Calculated properties

According to harmonic transition-state theory on optB88-vdW//rev-vdW-DF2, the reaction HI* → H* + I* on Ru(0001) precovered with 1.3 PhEt per nm² (1.59 nm² cell, PhEt: ethylbenzene) (remark: the same calculation in rev-vdW-DF2 missed its lab check on clean surfaces' barriers; any barrier to entering the layer is left out) has a log10(s_r) at 300 °C, with s_r the reactive sticking coefficient without blocking by the layer of 0.0.